a free-standing ZrO2 slab (parent phase: monoclinic P21/c, orientation: (011), cation layers: 8) (at +3% biaxial strain, bare) was studied in r2SCAN+rVV10 (remark: not checked against measurements), where its σ_xx of the identically strained bulk (x ∥ 5.28 Å in-plane lattice vector, tensile > 0) equals 8.74 GPa, its bulk stress σ_yy at the same strain (y in-plane and perpendicular to the 5.28 Å cell edge, tension positive) equals 7.80 GPa, its absolute off-diagonal in-plane stress σ_xy of the equally strained bulk crystal (x ∥ 5.28 Å lattice vector) equals 1.05 GPa, its surface stress f_xx (x along the 5.28 Å cell edge, tensile > 0) equals -2.74 N/m, its surface stress σ_s perpendicular to the 5.28 Å cell vector (negative if compressive) equals 0.91 N/m and its shear surface stress abs(f_12) (axis 1 along the 5.28 Å lattice vector) equals 0.53 N/m.